compound	system	functional	remark	result
amorphous phase of In-Ga-Zn-O with 1:3:6 cation stoichiometry	Ga atom (bonded to 5 O; 2.79 Å from the defect) at interstitial H (charge -1; as a hydroxyl; nearest metals Zn at 2.5 Å, Zn at 2.6 Å, Zn at 2.7 Å, Ga at 2.8 Å and Ga at 2.8 Å)	LAK on r²SCAN geometries	such values missed their lab check; a learned potential made the glass; metals trap two of the electrons, and in HSE06 such forms are almost never as stable as charge +1	quadrupole coupling C_Q of ⁷¹Ga -13.4 MHz
non-crystalline InGaZnO₄ formed by cooling at 3 kelvin per picosecond	Ga atom (bonded to 5 O; to 4 O without the defect; 3.25 Å from the defect) at an O vacancy holding one H (charge -1; as H on metal; the missing O was bonded to 2 In and 1 Zn; nearest metals Zn at 1.4 Å, Ga at 1.5 Å, In at 2.4 Å, Zn at 2.9 Å and Zn at 3.5 Å)	r2SCAN meta-GGA	such values missed their lab check; a learned potential made the glass; metals trap two of the electrons, and in HSE06 such forms are almost never as stable as charge +1	quadrupole coupling C_Q of ⁷¹Ga 12.2 MHz; field-gradient asymmetry η 0.68